{"formula": "self-diffusion along the boundary of an hcp Ru (10-12)[1-210] symmetric tilt bicrystal", "xc": "PBEsol", "remark": "the same calculation in r2SCAN missed its lab check; may depend on the cell's width", "activation energy in the easiest direction minus the bulk value [eV]": -1.72}
{"formula": "zinc indium gallium oxide ZnInGaO4", "sg": "R3m", "case": "vanadium dopant on a zinc site, ordered structure, charge state +3, phonon-carrier scattering neglected, directionally averaged", "xc": "HSE06 (partly with r²SCAN force constants) + T-matrix and Boltzmann transport", "remark": "the same calculation in r2SCAN missed its lab check on dopants that give free carriers; the defect's scattering is probably a little low; the real, disordered material conducts heat much less well", "lattice thermal conductivity (LTC) with 1 × 10^17 defects/cm^3 at T = 300 K [W/(m K)]": 25.4, "phononic thermal conductivity at 300 K with 1 × 10¹⁸ defects per cubic centimeter [W/(m K)]": 25.2, "phononic thermal conductivity at 300 K with 1 × 10¹⁹ defects per cubic centimetre [W/(m K)]": 23.6, "κ_latt(300 K) at a defect concentration of 1×10²⁰ cm⁻³ [W/(m K)]": 17.3, "lattice part of the thermal conductivity at 300 K with 1 × 10²¹ defects per cm³ [W/(m K)]": 9.01}